Within r2SCAN+U, Ni3O4 [Cmmm] is found to have a density of 5.75 g/cm³ and an energy above competing phases of 10 meV/atom.
Li2Cu9NiGa4S16 [I-42m] (wavelength: 555, thickness: 200) was studied in r²SCAN, where its contrast of the reflectance between polarisations at 555 nm equals 4 points.
Within r2SCANh, SrGa2As2O [R3m] is found to have a static permittivity of 12.3.
Within r2SCAN+rVV10, InSi2P [Pmn21] is found to have an energy above competing phases of 60 meV/atom and a cohesive energy of 4.07 eV/atom.
LiZnSiB6 [Cmce] was studied in r²SCAN, where its density equals 2.72 g/cm³, its energy above competing phases equals 139 meV/atom and its cohesive energy equals 5.05 eV/atom.
Within HSE, TlCuO [P21/c] (temperature: 300) is found to have a lattice thermal conductivity in its best direction at 300 K by the Boltzmann equation in HSE06 of 0.32 W/(m K), a mean lattice thermal conductivity with one isotope of each element at 300 K by the Boltzmann equation in HSE06 of 0.29 W/(m K), a share of the heat-carrying phonons' scattering that is by four-phonon collisions at 300 K by the Boltzmann equation in HSE06 of 28.9 %, a free path beyond which half of the heat is carried at 300 K by the Boltzmann equation in HSE06 of 3.0 nm, a lattice thermal conductivity along a at 300 K by the Boltzmann equation in HSE06 of 0.32 W/(m K) and a lattice thermal conductivity along b at 300 K by the Boltzmann equation in HSE06 of 0.28 W/(m K).
Be2Si3O8 [C2] was studied in r²SCAN, where its bulk modulus equals 60 GPa.
Within r²SCAN, the (10-10) facet of LiSrAsO4 [P31c] is found to have a surface energy of 0.96 J/m2.
YNbB4 [Pmmm] was studied in r²SCAN, where its bulk modulus equals 222 GPa.
Within HSEsol, KLiSn2Te3 [P63mc] is found to have a volume of 31.2 Å³/atom.
BiRuTe [P21/c] (temperature: 600, bands: hse06, carriers: holes, doping: 19) was studied in strained cells' levels (r2SCAN, without spin-orbit coupling), where its holes' deformation potential equals 1.3 eV.
Within isotropic Eliashberg theory in r2SCAN, TiN (spin-orbit: if heavy) is found to have a superconducting temperature by isotropic Eliashberg theory of 11.6 K. Experimentally, TiN (Fm-3m) has a superconducting temperature of 5 K.
Within r²SCAN, chlorargyrite (AgCl) is found to have a net moment of 0.00 μB/atom.
Cr2O4F [C2/c] (gap: HSE06, wavelength: 193, thickness: 500) was studied in r2SCAN with independent particles and HSE06's gap, where absorption reaches 1 per μm, where its photon energy at which absorption reaches 1 per μm equals 3.10 eV.
ScInS2 [P63/mmc] was studied in HSE, where its volume equals 22.6 Å³/atom.
K2MgV2O7 [P-421m] (temperature: 300) was studied in Boltzmann equation in PET-MAD, on a structure that the potential relaxed and DFT didn't, where its mean lattice thermal conductivity at 300 K by the Boltzmann equation in a learned potential equals 1.03 W/(m K), its lattice thermal conductivity in its best direction at 300 K by the Boltzmann equation in a learned potential equals 1.26 W/(m K), its lattice thermal conductivity in its worst direction at 300 K by the Boltzmann equation in a learned potential equals 0.59 W/(m K), its ratio of the best direction's lattice thermal conductivity to the worst's at 300 K by the Boltzmann equation in a learned potential equals 2.14, its mean lattice thermal conductivity with one isotope of each element at 300 K by the Boltzmann equation in a learned potential equals 1.04 W/(m K) and its mean width of the phonons, as a share of their frequency, at 300 K by the Boltzmann equation in a learned potential equals 7.49 %.